{"compound": "Mn2FeNi", "space_group": "Pmm2", "method": "r2SCAN meta-GGA", "longest Ni–X distance (X = first-shell neighbor) [Å]": 2.503}